Simulation summary

Task: estimate the DFT-r2SCAN result for the (11-20) face of AgAl (P-6m2) (8.8 Å slab) (remark: doubtful: it includes the strain energy of another functional's geometry).
Answer: surface energy per unit area 0.98 J/m²